formula  space group  method  mean atomic volume [Å³ per atom]
inverse spinel Fe2NiO4  Imma  r²SCAN+rVV10  10